h-boron nitride, carbon–hydrogen complex (C_B–H_i), at the measured lattice, charge +1, spin 1/2, about C3v symmetry, nucleus: H with 1 C at 1.20 Å, part of the defect and with the most spin
functional: r2SCAN on HSE06 geometries
remark: this charge is never the stable one
isotropic hyperfine constant a of the ¹H nucleus: 450 MHz
axial component b of the ¹H hyperfine tensor (with A∥ = a + 2b): 15.0 MHz
spin density integrated over the atom's Voronoi cell: 0.161 electrons